| formula | space group | functional | result |
|---|---|---|---|
| rhombohedral Y<sub>4</sub>MgAgZn<sub>2</sub> | No. 166 | r²SCAN | distance between the nearest yttrium and silver atoms 3.03 angstrom; distance between the nearest yttrium and zinc atoms 3.06 angstrom; distance between the nearest yttrium and magnesium atoms 3.19 angstrom |
| monoclinic Mn<sub>3</sub>Fe<sub>3</sub>(PO<sub>4</sub>)<sub>4</sub> | No. 4 | r2SCAN+U | distance between the nearest phosphorus and oxygen atoms 1.52 angstrom; distance between the nearest iron and oxygen atoms 1.99 angstrom; distance between the nearest manganese and oxygen atoms 2.00 angstrom |